Simulation summary

Crystal	Space group	System	Functional	Result
Hf2Zr2S7Se	P3m1	-	MACE-MPA-0+D3(BJ) (machine-learned potential)	elastic constant C44 7.30 GPa; Poisson's ratio (Hill average) 0.265
TaPt3	Pm-3m	(110) in-plane biaxial strain of +2%, no out-of-plane cell relaxation	r²SCAN	mean distance to the nearest neighbour 2.811 Å; shortest distance from Ta to its first shell of neighbours 2.811 Å; longest distance from Ta to its first shell of neighbours 2.867 Å